First-principles data

* vacancy-ordered double perovskite Rb2SnCl6 (Fm-3m, no. 225): SevenNet-0 (machine-learned potential) longitudinal sound speed in the polycrystalline material 1.755 km/s, polycrystalline transverse sound velocity 0.683 km/s, elastic Debye temperature θ_D 72.70 K
* Br1 N3 Sn1 Ti2 (P4/mmm, no. 123): PET-OMat-S (machine-learned potential) (remark: without LO-TO splitting) top zone-centre optical mode 497 cm⁻¹
* Cd3 S2 Se2 Zn1(010) slab (Cm, no. 8), film 4.1 angstroms in thickness: PBEsol calculated E_gap 2.37 eV
* C2 Nb1 Ta1(11-20) slab (P-6m2, no. 187), film 7.6 angstroms in thickness: r²SCAN (remark: doubtful: it includes the strain energy of another functional's geometry) E_surf 2.56 J m⁻²